DFT results

compound; space group; case; theory; remark; result; observed
CoPd2; Immm; (001) surface, 4.0 Å film; PBEsol+DMFT; -; "max. long-lived d moment (PM state) 1.931 μ_B; largest instantaneous d-shell magnetic moment 2.000 μ_B"; -
trigonal ordered W0.5Mo0.5CuAl4; No. 149; neutral interstitial B (B_i), supercell of 36 atoms; DFT (LDA); -; density of states within about 0.4 eV of the Fermi energy 0.487 states/eV per atom; -
tetragonal Fe2CoPd3; No. 123; -; PET-OMat-S (machine-learned potential); -; lowest q = 0 optical phonon frequency ν_opt (minus sign if imaginary) 78.94 1/cm; -
tetragonal ordered Hf1.5Ti0.5Pd; No. 99; (110)-oriented surface, 6.8 Å slab; DFT-r2SCAN; -; "mean NN distance 2.715 Å; separation of the film's two opposite outermost atomic planes 4.642 Å; separation of the closest pair of atoms 2.566 Å"; -
monoclinic Pd5Se4; No. 14; (001)-oriented surface, 10.8 Å slab; DFT-PBEsol; -; surface formation energy 0.66 J/m²; -
monoclinic Ca3Ir2Ge4; No. 12; -; DFT-PBEsol; -; V/N 20.2 Å3/atom; -
orthorhombic TaO2F; No. 74; neutral Ta vacancy (V_Ta), relative to the pure elements, supercell of 32 atoms; SCAN; doubtful: it includes the strain energy of another functional's geometry; defect formation enthalpy ΔH_f 17.18 eV; -
orthorhombic ordered Ga0.2Al0.8P0.8As0.2; No. 44; (100)-oriented surface, 7.8 Å slab; DFT-HSE06; -; "mean NN distance 2.340 Å; separation of the film's two opposite outermost atomic planes 6.519 Å; separation of the closest pair of atoms 2.317 Å"; -
Au2Cu2Sn; P4/mbm; -; DFT-r2SCAN; -; density of states within about 0.4 eV of the Fermi energy 0.260 states/eV per atom; -
tetragonal SrTiO3; No. 140; Mo atom occupying a Sr lattice site (Mo_Sr), 1 of 8 replaced; DFT-HSE06; -; "calculated HOMO-LUMO gap 0.000 eV; total spin magnetic moment of the cell 4 μ_B"; -
Ga-III; I4/mmm; (110) surface, 14.0 Å film; DFT-PBEsol; -; surface formation energy 0.69 J/m²; Ga (Cmce): mean surface energy = 0.767 J/m² (283 to 293 K)
A15 Ta3Au; No. 223; Mg atom occupying an Au lattice site (Mg_Au), 1 of 8 replaced; DFT-r2SCAN; -; density of states within about 0.4 eV of the Fermi energy 0.983 states/eV per atom; -